Calculated properties

Crystal; Case; Functional; Remark; ω_soft (E ∥ a) [cm-1]; Soft TO mode frequency for E ∥ b [cm-1]; Soft-mode frequency ωs in the c direction [cm-1]; Fraction of the a-axis ionic permittivity due to the soft mode; Ratio of the soft-mode dielectric strength to the ionic permittivity along b; Soft-mode fraction of the ionic dielectric constant along c
TiO2 in the rutile structure with Sr on 1 of the Ti sites and H on 2 of the interstitial sites in 16 formula units; lowest-energy configuration in the search, zero-stress geometry, symmetry P1, a ≤ b along the parent rutile axes; PBEsol; "the same calculation in r2SCAN+rVV10 missed its lab check; the rutile cell can't hold a distortion that may lower it; undoped rutile TiO2 comes out much too soft"; 67; 99; 74; 0.10; 0.11; 0.16
PbZrO3 perovskite; stress-free R3c crystal, a ≤ b ≤ c along the pseudocubic cell edges; LDA; "the same calculation in r2SCAN+rVV10 missed its lab check; the cell is polar, so this may be a frozen ferroelectric's response"; 62; 62; 62; 0.18; 0.14; 0.14
Ruddlesden-Popper Sr2TiO4 with 1 La for Sr and 1 Al for Ti in 4 formula units; lowest arrangement found, stress-free, space group Pmm2, the ideal Ruddlesden-Popper cell's axes a ≤ b; PBEsol; the same calculation in r2SCAN+rVV10 missed its lab check; 28; 28; 221; 0.28; 0.28; 0.36
Ruddlesden-Popper Ba4Zr3O10; stress-free, space group I4/mmm, the ideal Ruddlesden-Popper cell's axes a ≤ b; r²SCAN+rVV10; this method missed its lab check; 111; 111; 134; 0.29; 0.29; 0.43
rutile TiO2 with 1 Y for Ti and 1 F for O in 16 formula units; lowest arrangement found, stress-free, space group Cm, the ideal rutile cell's axes a ≤ b; r²SCAN+rVV10; "this method missed its lab check; the rutile cell can't hold a distortion that may lower it; functionals disagree on how polar it is; the cell is polar, so this may be a frozen ferroelectric's response; undoped rutile TiO2 comes out much too soft"; 33; 33; 35; 0.11; 0.11; 0.72
anatase TiO2 with 2 Bi for Ti and 1 O vacancy in 8 formula units; lowest arrangement found, stress-free, space group P-1, the ideal anatase cell's axes a ≤ b; PBEsol; "the same calculation in r2SCAN+rVV10 missed its lab check; the anatase cell is probably only metastable"; 234; 181; 108; 0.11; 0.13; 0.16
a (111) superlattice of rock-salt MgO and BeO; 5 and 1 cation planes in turn, stress-free, space group C2/m, pseudocubic axes a ≤ b ≤ c; r²SCAN+rVV10; this method missed its lab check; 404; 404; 264; 0.13; 0.21; 0.11
B1 BaO; stress-free, space group Fm-3m, pseudocubic axes a ≤ b ≤ c; LDA; "the same calculation in r2SCAN+rVV10 missed its lab check; the soft mode is very sensitive to the pseudopotentials"; 86; 86; 86; 1; 1; 1
rutile TiO2 with 1 Al for Ti and 1 F for O in 8 formula units; lowest arrangement found, (110) film clamped to the lattice of SnO2, space group P1, the ideal rutile cell's axes a ≤ b; r²SCAN+rVV10; "this method missed its lab check; the cell is polar, so this may be a frozen ferroelectric's response; r2SCAN+rVV10 missed a lab check of how strain shifts anatase's soft mode; undoped rutile TiO2 comes out much too soft"; 72; 72; 229; 0.28; 0.25; 0.13
CaTiO3 (perovskite, 8 f.u.) with Ta-for-Ti substitution (×2) and Ca vacancy (×1); stress-free P1 cell, most stable ordering found, pseudocubic frame with a ≤ b ≤ c; LDA; "the same calculation in r2SCAN+rVV10 missed its lab check; the cell is polar, so this may be a frozen ferroelectric's response"; 99; 118; 219; 0.15; 0.23; 0.20
Sr-site-substituted SrHfO3 in the perovskite structure (4 Ca per 8 f.u.); one special quasirandom structure relaxed to zero stress, space group Pm, pseudocubic a ≤ b ≤ c; LDA; "the same calculation in r2SCAN+rVV10 missed its lab check; the perovskite cell's tilts and polarity may come from its cation order"; 124; 190; 249; 0.11; 0.12; 0.20
TiO2 (rutile phase, 8-f.u. supercell, 1 Ti replaced with Ge); 0% biaxially strained (110) layer, C2/m symmetry, axes in the ideal rutile setting, a ≤ b; LDA; "the same calculation in r2SCAN+rVV10 missed its lab check; for one orientation of the dopants; r2SCAN+rVV10 missed a lab check of how strain shifts anatase's soft mode; undoped rutile TiO2 comes out much too soft"; 83; 83; 111; 0.18; 0.18; 0.39
superlattice of alternating (001) layers of rock-salt MgO and BeO; alternating 5 and 1 cation layers, zero stress, space group P21, pseudocubic axes with a ≤ b; PBEsol; "the same calculation in r2SCAN+rVV10 missed its lab check; functionals give different space groups"; 382; 381; 206; 0.40; 0.57; 0.30
Ca2TiO4 (Ruddlesden-Popper); (001) epilayer with -2% biaxial strain, Pbca structure, axes follow the ideal RP unit cell, labeled so that a ≤ b; PBEsol; "the same calculation in r2SCAN+rVV10 missed its lab check; r2SCAN+rVV10 missed a lab check of how strain shifts anatase's soft mode"; 109; 109; 301; 0.32; 0.32; 0.12
Zn-doped, O-deficient anatase TiO2 (1 Zn_Ti + 1 V_O in 8 f.u.); lowest-energy configuration found, zero stress, space group Cm, ideal anatase axes with a ≤ b; LDA; "the same calculation in r2SCAN+rVV10 missed its lab check; the cell is polar, so this may be a frozen ferroelectric's response"; 292; 38; 278; 0.26; 0.15; 0.10
TiO2 (rutile phase, 8-f.u. supercell, 4 Ti replaced with Sn); SQS, no configurational averaging, zero stress, space group: Cm, axes: ideal rutile cell, a ≤ b; r²SCAN+rVV10; "this method missed its lab check; the cell is polar, so this may be a frozen ferroelectric's response; undoped rutile TiO2 comes out much too soft"; 97; 97; 131; 0.15; 0.15; 0.34